According to r2SCAN meta-GGA, Ga solute at the Σ7(213̄0)[0001] STGB in hcp Ru (most favorable segregation site, 1 solute per 0.61 nm²) has a r_min(Ga–Ru) measured from the solute of 2.39 Å, a Bader charge of solute Ga of 0.39 e and an atomic volume of the Ga solute (Voronoi) of 13.9 Å³.